Simulation summary

We ran MS0 on an antimony substitutional on tantalum (SbTa) (next to 13 Ta and 1 Te) in a sheet of Ta<sub>5</sub>Te<sub>2</sub> (1-in-20 replacement) (remark: doubtful: it includes the strain energy of another functional's geometry) and found that its ΔE<sub>sub</sub> is 0.3 eV.

When a neutral arsenic-on-gadolinium antisite defect (AsGd) in tetragonal GdZnAsO [P4/nmm] (cell size N<sub>atoms</sub> = 32) is calculated with PBEsol+SOC (remark: doubtful), the net μ<sub>spin</sub> per cell is 48.68 μB, the maximum site-projected spin moment is 6.717 μB and the largest orbital moment magnitude on any atom is 0.041 μB.